DFT results

According to PW91, ordered Ti0.5Hf0.5Si2 [F222, no. 22] has a V/N of 15.4 Å3/atom.
At the PBE level, CuIn2Al3O8 [Cm] shows a V/N of 11.4 Å3/atom.